DFT-r2SCAN gives W diffusion along the Σ19 (116)[1-10] symmetric tilt grain boundary in bcc Mo (remark: this method missed its lab check; may depend on the cell's width) an Em of the W–vacancy complex on Mo sites, ∥ [1-10] of 1.23 eV.